DFT results

| Compound | Case | Method | Remark | Result |
|---|---|---|---|---|
| interstitial carbon impurity just beneath the (10-10) face of ruthenium | 1.4 C atoms/nm², lowest-energy site 2.15–4.3 Å below the surface | RPBE on rescaled rev-vdW-DF2 geometries | the same calculation in rev-vdW-DF2 missed its lab check on pure metals | absorption energy (C taken from gaseous CH4 minus 2 H2, negative if exothermic) 3.01 eV; energy relative to C on the surface 1.23 eV |
| subsurface interstitial H under the Ni/Si-terminated NiSi(010) surface | axes b < a < c, 1.7 H atoms/nm², most stable site up to 2.15 Å deep | r2SCAN+rVV10 on rescaled rev-vdW-DF2 geometries | the same calculation in rev-vdW-DF2 missed its lab check on pure metals | absorption energy (H taken from gaseous ½ H2, negative if exothermic) 0.78 eV; energy relative to H on the surface 1.29 eV |
| subsurface interstitial N under the Mo(111) surface | 1.9 N atoms/nm², most stable site 2.15 to 4.3 Å deep | r2SCAN+rVV10 on rescaled rev-vdW-DF2 geometries | the same calculation in rev-vdW-DF2 missed its lab check on pure metals | absorption energy (N taken from gaseous NH3 minus 3/2 H2, negative if exothermic) 1.03 eV; energy relative to N on the surface 1.66 eV |